{"formula": "ordered Ga0.6In0.4P", "sg": "R3m", "xc": "r2SCAN+rVV10", "remark": "doubtful: it includes the strain energy of another functional's geometry", "heat of formation [eV atom⁻¹]": -0.40}
{"formula": "RuNi3Si8", "sg": "C2/m", "xc": "GGA-PBE", "heat of formation [eV atom⁻¹]": -0.37}
{"formula": "CoAl", "sg": "P213", "measured": "Co0.4989Al0.4989 (alloy, B2, Pm-3m): density = 6000 kg/m³, or 6 g/cm³ (polycrystal)", "xc": "GGA-PBEsol", "cell length a [angstrom]": 4.545, "calculated density [g/cm³]": 6.080, "⟨dNN⟩ [angstrom]": 2.360, "shortest center-to-vertex distance in the Al coordination polyhedron [angstrom]": 2.360, "maximum distance from Al to its first-shell neighbors [angstrom]": 2.812}
{"formula": "In2B3P5", "sg": "Imm2", "xc": "PBE+D3", "V/N [Å^3/atom]": 16.3}